| Crystal | Case | Functional | Remark | Initial-state ΔBE(O 1s) vs. the O mean in the defect-free film [eV] | Change in the atom's initial-state O 1s binding energy on introducing the defect [eV] |
|---|---|---|---|---|---|
| InGaZnO4 (amorphous, low density, 5.24 g/cm³) | O atom (bonded to 3 In and 1 Ga; to 1 In, 1 Ga and 1 Zn without the defect; 3.68 Å from the defect) at interstitial H (charge -1; as a hydroxyl; nearest metals Zn at 2.6 Å, In at 2.7 Å, In at 2.7 Å, Ga at 3.0 Å and Ga at 3.3 Å) | DFT (r2SCAN) | not checked against measurements; a learned potential made the glass; metals trap two of the electrons, and in HSE06 such forms are almost never as stable as charge +1; includes a lasting rearrangement of the glass; without the cell's charged background, about 0.2 eV higher per unit of positive charge; with the core hole its sign may differ | -0.04 | 0.37 |